r2SCAN run on Ga-Zn-O in the amorphous phase (Ga:Zn at. ratio 1:1), Zn atom (bonded to 4 O; 3.69 Å from the defect) at an O vacancy holding one H (charge +1; as H on metal; the missing O was bonded to 3 Ga; nearest metals Ga at 1.7 Å, Ga at 2.0 Å, Ga at 2.7 Å, Zn at 3.2 Å and Zn at 3.2 Å) (remark: such values missed their lab check; a learned potential made the glass) finished: ⁶⁷Zn quadrupolar coupling constant C_Q = 15.3 MHz, quadrupole asymmetry parameter η = 0.75
LAK on r2SCAN geometries run on amorphous InGaZnO4 quenched at 3 K/ps, Zn atom (bonded to 4 O; 2.65 Å from the defect) at interstitial H (charge +1; as a hydroxyl; nearest metals Ga at 2.4 Å, In at 2.6 Å, Zn at 2.7 Å, Zn at 2.7 Å and Ga at 2.9 Å) (remark: such values missed their lab check; a learned potential made the glass) finished: ⁶⁷Zn quadrupolar coupling constant C_Q = -15.0 MHz
HSE06 on r2SCAN geometries run on amorphous In-Ga-Zn oxide (In:Ga:Zn = 1:3:6), Zn atom (neighbours O at 1.95, 1.96 and 1.97 Å; H at 1.64 Å; nearest metal Zn at 2.77 Å; 1.64 Å from the defect) at interstitial H (charge -1; as H on metal; nearest metals Zn at 1.6 Å, Zn at 1.7 Å, Ga at 2.3 Å, Zn at 2.9 Å and Zn at 3.0 Å) (remark: such values missed their lab check; a learned potential made the glass; usually not the lowest form at this charge) finished: ⁶⁷Zn quadrupolar coupling constant C_Q = 19.3 MHz, quadrupole asymmetry parameter η = 0.37
LAK on r2SCAN geometries run on amorphous mixed oxide of indium, gallium and zinc in the atomic proportions 1:1:2, Zn atom (bonded to 4 O; 3.71 Å from the defect) at interstitial H (charge +1; as a hydroxyl; nearest metals Zn at 2.2 Å, Zn at 2.4 Å, Zn at 2.5 Å, Ga at 2.5 Å and In at 2.7 Å) (remark: such values missed their lab check; a learned potential made the glass) finished: ⁶⁷Zn quadrupolar coupling constant C_Q = 8.8 MHz
r2SCAN run on amorphous mixed oxide of indium, gallium and zinc in the atomic proportions 2:1:2, Zn atom (with a share of the trapped electrons; neighbours O at 1.92, 1.98 and 2.07 Å; nearest metal In at 2.62 Å; 4.04 Å from the defect) at interstitial H (charge -1; as a hydroxyl; nearest metals Zn at 2.4 Å, Zn at 2.4 Å, Zn at 2.6 Å, In at 2.9 Å and In at 3.0 Å) (remark: such values missed their lab check; a learned potential made the glass; it may ionize in a larger cell; metals trap two of the electrons, and in HSE06 such forms are almost never as stable as charge +1; includes a lasting rearrangement of the glass) finished: ⁶⁷Zn quadrupolar coupling constant C_Q = 15.3 MHz, quadrupole asymmetry parameter η = 0.60
LAK on r2SCAN geometries run on amorphous mixed oxide of indium, gallium and zinc in the atomic proportions 5:1:6, Zn atom (bonded to 4 O at 1.92 to 2.03 Å), defect-free, quenched sample 2 (remark: such values missed their lab check; a learned potential made the glass) finished: ⁶⁷Zn quadrupolar coupling constant C_Q = 27.5 MHz
HSE06 on r2SCAN geometries run on amorphous In-Zn oxide (In:Zn = 1:1), Zn atom (bonded to 4 O; 3.44 Å from the defect) at interstitial H (charge +1; as a hydroxyl; nearest metals In at 2.3 Å, Zn at 2.5 Å, In at 2.6 Å, In at 2.6 Å and In at 2.9 Å) (remark: such values missed their lab check; a learned potential made the glass) finished: ⁶⁷Zn quadrupolar coupling constant C_Q = 32.9 MHz
r2SCAN run on amorphous mixed oxide of indium, gallium and zinc in the atomic proportions 2:1:1, Zn atom (bonded to 4 O; 3.92 Å from the defect) at interstitial H (charge -1; as a hydroxyl; nearest metals Ga at 2.3 Å, Zn at 2.5 Å, In at 2.7 Å, In at 2.8 Å and Zn at 2.8 Å) (remark: such values missed their lab check; a learned potential made the glass; it may ionize in a larger cell; metals trap two of the electrons, and in HSE06 such forms are almost never as stable as charge +1; includes a lasting rearrangement of the glass) finished: ⁶⁷Zn quadrupolar coupling constant C_Q = -12.3 MHz, quadrupole asymmetry parameter η = 0.88